crystal & space group & system & theory & result \\
\hline
GeSi5 & Imm2 & - & r²SCAN & shear modulus (Hill average) 67.53 GPa; Young's modulus (Hill average) 163.2 GPa; Poisson's ratio (Hill average) 0.208; Vickers hardness (empirical estimate) 10.20 GPa; longitudinal speed of sound in a polycrystal 7.984 km/s \\
CdPtH6 & R-3 & - & SevenNet-l3i5 (machine-learned potential) & shear modulus (Hill average) 3.56 GPa; Young's modulus (Hill average) 10.06 GPa; elastic constant C11 27.12 GPa; elastic constant C12 12.51 GPa; elastic constant C13 13.46 GPa; elastic constant C33 40.44 GPa \\
SrCaPI & R3m & - & PET-OMAD-S (machine-learned potential) & shear modulus (Hill average) 19.24 GPa; Young's modulus (Hill average) 47.78 GPa; elastic constant C11 63.58 GPa; elastic constant C12 16.68 GPa; elastic constant C13 18.12 GPa; elastic constant C33 46.76 GPa \\
BaMgIn2Ge & Imm2 & - & PET-OMat-S (machine-learned potential) & shear modulus (Hill average) 13.56 GPa; Young's modulus (Hill average) 36.01 GPa; Poisson's ratio (Hill average) 0.328; longitudinal speed of sound in a polycrystal 3.124 km/s; transverse speed of sound in a polycrystal 1.581 km/s; elastic Debye temperature 172.9 K \\
ordered Hf1.5Zr1.5Rh2Cu & I4/mmm & - & PET-MAD-S 1.6 (machine-learned potential) & shear modulus (Hill average) 26.24 GPa; Young's modulus (Hill average) 73.96 GPa; highest zone-centre vibration of the computed cell 182.9 cm⁻¹; energy of mixing from Hf3Rh2Cu and Zr3Rh2Cu in the P4/mmm structure 1.914 meV/atom; Poisson's ratio (Hill average) 0.409; longitudinal speed of sound in a polycrystal 3.991 km/s \\
NaBaAs & P-6m2 & - & PET-OMAD-S (machine-learned potential) & shear modulus (Hill average) 12.66 GPa; Young's modulus (Hill average) 33.35 GPa; elastic constant C11 58.86 GPa; elastic constant C12 36.56 GPa; elastic constant C13 8.51 GPa; elastic constant C33 54.65 GPa \\
LaCoPoO6 & P312 & - & PBEsol & shear modulus (Hill average) 52.97 GPa; Young's modulus (Hill average) 141.1 GPa; elastic constant C11 237.9 GPa; elastic constant C12 122.2 GPa; elastic constant C13 99.44 GPa \\
L12 AgCu3 & Pm-3m & - & PET-OMAD-S (machine-learned potential) & shear modulus (Hill average) 47.60 GPa; Young's modulus (Hill average) 128.8 GPa; elastic constant C11 179.0 GPa; elastic constant C12 130.1 GPa; elastic constant C44 74.25 GPa; Poisson's ratio (Hill average) 0.353 \\
Hf2ZrRh & P4/mmm & - & SevenNet-0 (machine-learned potential) & shear modulus (Hill average) 7.71 GPa; Young's modulus (Hill average) 22.62 GPa; elastic constant C11 143.6 GPa; elastic constant C12 122.5 GPa; elastic constant C13 103.3 GPa; elastic constant C33 108.0 GPa \\
calcite-type cadmium(II) carbonate & - & pressurized to 3 GPa & r²SCAN & shear modulus (Hill average) 37.81 GPa; Young's modulus (Hill average) 102.8 GPa; elastic constant C11 217.6 GPa; elastic constant C12 118.0 GPa; elastic constant C13 97.14 GPa \\
ordered Cd0.25Hg0.25Zn0.5S & I-42m & - & PET-OMat-S (machine-learned potential) & shear modulus (Hill average) 24.14 GPa; Young's modulus (Hill average) 63.76 GPa; elastic constant C11 77.67 GPa; elastic constant C12 48.75 GPa; elastic constant C13 49.67 GPa; elastic constant C33 81.21 GPa \\
Ca2LaTaO6 & C2/m & - & MACE-MPA-0 (machine-learned potential) & shear modulus (Hill average) 50.47 GPa; Young's modulus (Hill average) 133.7 GPa; Poisson's ratio (Hill average) 0.325; longitudinal speed of sound in a polycrystal 5.879 km/s; transverse speed of sound in a polycrystal 2.995 km/s; elastic Debye temperature 408.4 K \\